DFT results

Compound  Space group  System  Theory  Result
BaAu2  P6/mmm  (10-12) surface  DFT-r2SCAN  work function φ 2.94 eV
GaInZnGeAs₄  Pc, monoclinic  -  G0W0@r²SCAN, with spin-orbit coupling where it matters, averaged at 300 K, over all directions  average electron effective mass me* from G0W0 0.05 m0
AuCuO₂  P2₁/c, monoclinic  temperature: 300, mass of: Au, mass: 63.5  Boltzmann equation in r²SCAN+U, with Au's mass set to 63.5  coherence fraction κC/κL at 300 K (r2SCAN+U, BTE, one element's mass changed) 1.56 %; four-phonon scattering fraction for heat-carrying phonons at 300 K (BTE, r2SCAN+U, one element's mass changed) 17.2 %; Λ50 at 300 K (phonon BTE, r2SCAN+U, mass of one element changed) 14.9 nm; a-axis phonon thermal conductivity κph at T = 300 K (Boltzmann transport, r2SCAN with Hubbard U, one element's mass artificially changed) 9.88 W/m-K; lattice thermal conductivity along the b axis at 300 K (BTE, r2SCAN+U) with the atomic mass of one element modified 10.93 W/m-K; phonon thermal conductivity in the c direction at 300 K from the BTE with r2SCAN+U force constants and an artificial mass for one element 15.47 W/m-K
Pb₂Dy₃Nd₃C₂  R3̄m, rhombohedral  -  DFT-r2SCAN  enthalpy of formation -0.63 eV/atom
Sn₆MgO₁₂  R3̄, rhombohedral  -  DFT-r2SCAN  enthalpy of formation -1.74 eV/atom
GaZnAgCs₃Sb₃  P6̄, hexagonal  -  HSE06+D3  calculated electronic band gap 1.09 eV
SnBaSb₂  I4̄2d, tetragonal  -  r²SCAN+rVV10  total magnetic moment per atom 0.00 μ_B/atom
AuLaO₂  R3̄m, rhombohedral  -  r²SCANh, of the electrons alone, at long wavelengths  birefringence Δn 0.027; refraction index 2.124